Simulation summary

AlGaInP₃ (Cm, No. 8), (010) facet, film 4.0 angstroms in thickness / DFT (PBE) / nearest-neighbor distance averaged over all atoms: 2.346 angstrom / slab thickness d between the centres of the outermost atoms: 2.458 angstrom / closest atom–atom distance: 2.307 angstrom
MoN₂Ti (P6̄m2, No. 187), (112̄0) facet, film 4.3 angstroms in thickness / DFT (PBEsol) / nearest-neighbor distance averaged over all atoms: 2.025 angstrom / slab thickness d between the centres of the outermost atoms: 2.678 angstrom / closest atom–atom distance: 1.981 angstrom
ThCr2Si2-type As₂BaCo₂ (I4/mmm, No. 139), (101) facet, film 7.6 angstroms in thickness / DFT (PBE) / nearest-neighbor distance averaged over all atoms: 2.480 angstrom / slab thickness d between the centres of the outermost atoms: 6.298 angstrom / closest atom–atom distance: 2.237 angstrom
OsSe₂ (osmium diselenide), film with its surfaces parallel to the (001) planes, roughly 9 Å in thickness, outermost Se sites occupied by S / DFT (PBEsol) / nearest-neighbor distance averaged over all atoms: 2.364 angstrom / thickness d from the bottommost to the topmost atom: 7.046 angstrom / nearest-neighbour distance from a substitution site to the rest of the slab: 2.292 angstrom